HSE06 run on Sn3GeTe2Se2 (space group Cm) (remark: doubtful: it includes the strain energy of another functional's geometry) finished: ΔH_mix relative to Sn3GeTe4 (R3m) and Sn3GeSe4 (R3m) = 19.31 meV/atom